Calculated properties

When neutral Pd_Pt (site 2 of 5) in MnPt14Pd in P4/mmm, No. 123 (32-atom cell, from the pure elements) is calculated with DFT-HSE06 (remark: doubtful: it includes the strain energy of another functional's geometry), the E_f is -0.27 eV.
We ran MACE-MPA-0 (machine-learned potential) on neutral Sc_Ir in Sc4IrAl3 in Pmmm, No. 47 (32-atom cell, from the pure elements) and found that its E_f is 2.61 eV.
We ran PET-OMat-S (machine-learned potential) on neutral Vac_Ni (next to 3 Ge, 5 Ni, 3 Ru and 3 Si) in Ru2Ni5Ge2Si2 in P3m1, No. 156 (33-atom cell, from the pure elements) and found that its E_f is 1.21 eV.
We ran WC on a neutral N interstitial in Nb3Mo3SnGe in R3 (32-atom cell, from the pure elements) (remark: doubtful: it includes the strain energy of another functional's geometry) and found that its E_f is -0.02 eV.